Calculated properties

Crystal, Symmetry, Case, Method, Remark, Result, observed
(1 0 0)-oriented Pb4TeSSe2 surface, I4/mmm, slab thickness = 9.2 Å, DFT (PBEsol), -, mean distance to the nearest neighbour 2.946 Å; distance between the film's outermost nuclei 6.411 Å; shortest distance between two atoms 2.814 Å, -
(1 1 0)-oriented α-Cr surface, -, slab thickness = 10.1 Å, RPBE, doubtful, work function 4.4 eV, Cr (Im-3m): work function = 4.6 eV (average value)
corundum-type Co2O3, -, -, SevenNet-l3i5 (machine-learned potential), -, volume 9 Å³ per atom, -
(0 1 0)-oriented Hf2TiCN2 surface, Imm2, slab thickness = 11.3 Å, PBE+rVV10L, -, computed band gap 0.0 eV, -
WMoS2Se2, Pm, "tantalum at the molybdenum position (site 2 of 2), 1 out of 4", HSE03, -, computed gap between filled and empty levels 0.000 eV, -
Ag3VO4, P-1, "fluorine at the oxygen position (3-fold site), 1 out of 16", DFT (r2SCAN), -, lattice constant a 4.999 Å; lattice constant b 5.614 Å; lattice constant c 9.660 Å; mean distance from the doped site to its nearest neighbour 1.829 Å; change in volume per atom 1.424 %, -
(0 1 0)-oriented Li2GaAlO4 surface, C2/m, slab thickness = 7.2 Å, DFT (LDA), -, electron affinity 3.6 eV, -
Pb8S7Se, P2/m, -, DFT (r2SCAN), -, lattice constant a 7.350 Å; lattice constant b 4.243 Å; lattice constant c 14.07 Å; β of the conventional cell 100.0 °, -
NiPd, P-3m1, -, MACE-MPA-0 (machine-learned potential), -, shear modulus (Hill average) 62.73 GPa; Young's modulus (Hill average) 167.9 GPa; elastic constant C11 281.3 GPa; elastic constant C12 131.1 GPa; elastic constant C13 110.8 GPa; elastic constant C33 290.5 GPa, -
TiMoN, Imma, -, DFT (PBEsol), -, formation energy -1.0 eV per atom, -
(1 0 0)-oriented orthorhombic NiGe surface, Pnma, slab thickness = 10.6 Å, DFT (PBEsol), -, work function 4.7 eV, -
HfZr4C2N3, Cm, "neutral missing zirconium atom (site 1 of 4), 30 atoms/cell", DFT (PBE), -, mean outward shift of the defect site's first shell of neighbours 0.113 Å; largest shift of a host atom 0.130 Å, -
ScInGa2O6, P-3m1, "germanium at the gallium position, 1 out of 6", DFT (PBEsol), -, lattice constant a 3.330 Å; lattice constant c 11.87 Å; mean distance from the doped site to its 5 nearest neighbours 1.874 Å; change in volume per atom 1.008 %, -
(1 1 0)-oriented body-centered cubic V surface, -, slab thickness = 8.4 Å, PET-OMAD-S (machine-learned potential), -, surface energy 2.4 J/m², "V (bcc, Im-3m): mean surface energy = 2.5 J/m²"
ZnO, -, "(110) surface slab, ~9 Å thick, outermost Zn replaced by Mg", HSEsol, -, computed smallest direct gap 2.328 eV, -
AlN, -, "(001) surface slab, ~8 Å thick, outermost Al replaced by In", rSCAN, -, ionization energy 1.9 eV, -
Cd3SSe2, P-3m1, -, DFT (PBEsol), -, volume 21 Å³ per atom, -
Bi, Im-3m, -, r2SCAN+SOC, -, computed band gap 0.0 eV, "Bi (phase not stated): band gap = 0.8 eV (monolayer, planar honeycomb bonded to SiC(0001), topologically nontrivial gap)"
LiCuO, I4/mmm, "(110) surface, 12.0 Å film", RPBE, doubtful: it includes the strain energy of another functional's geometry, surface energy 0.3 J/m², -
Pd4Ni2Ge3, Amm2, -, SCAN, doubtful: it includes the strain energy of another functional's geometry, formation energy -0.5 eV per atom, -
InGa4AlN6, Cm, "neutral native nitrogen interstitial, 36 atoms/cell", PBEsol+D3, -, net spin moment of the cell 1 μB; largest spin moment on one atom 0.501 μB, -
WMoSe2Te2, P3m1, "V substituting for W, 1 in 4", DFT (LDA), -, computed widest gap near the Fermi level 0.247 eV; computed gap between filled and empty levels 0.000 eV, -
6H-ZnS, P63mc, -, HSE06@PBE, -, computed smallest direct gap 3.444 eV, band gap = 3.84 eV (6H)
(1 1 0)-oriented CoNiAl2 surface, P4/mmm, slab thickness = 9.9 Å, PET-OMat-S (machine-learned potential), -, surface energy 1.8 J/m², -
Sn4S5Se3, R3m, -, MACE-MPA-0 (machine-learned potential), -, bulk modulus 35 GPa, -
WRuN, P4/nmm, "(100) surface, 7.0 Å film", r2SCAN+rVV10, -, surface energy 3.2 J/m², -
SnGeSiN4, P2_1/m, -, DFT (PBEsol), -, shortest distance between two atoms 1.727 Å, -
CoPd2Ni5Si8, Pm, -, LAK, doubtful: it includes the strain energy of another functional's geometry, formation energy -0.3 eV per atom, -
Bi3SbSe3Te3, -, "bromine at the selenium position (next to 3 Bi) in a sheet, 1 out of 6", r2SCAN+D4, doubtful, net spin moment of the cell 0.333 μB; largest spin moment on one atom 0.026 μB, -
W3MoS8, Imm2, "neutral S vacancy (site 3 of 4), 24-atom cell", PBE+D3(BJ), -, mean outward shift of the defect site's first shell of neighbours -0.044 Å; largest shift of a host atom 0.052 Å, -
Nb3WSi8, Immm, "neutral Si vacancy (site 1 of 3), 36-atom cell, from the pure elements", DFT (PBE), -, formation energy 3.0 eV, -
Ge4TeS3, R3m, -, DFT (PBEsol), doubtful: the cell and its end members may not have kept one structure, energy of mixing from GeTe and GeS in the R3m structure 56.32 meV/atom, -